Calculated properties

MACE-MPA-0 (machine-learned potential) run on Sc2MnS4Cl2 (space group I4/mmm, #139), +2.25% shear strain between [110] and [001] finished: strain energy E_s = -1.558 meV/atom, shearing stress = 0.321 GPa
MACE-MPA-0 (machine-learned potential) run on InAlO3 (space group Cm, #8), -3% biaxial strain in the (001) plane, other dimensions held finished: strain energy E_s = 16.11 meV/atom, average in-plane stress (tensile positive) = -7.399 GPa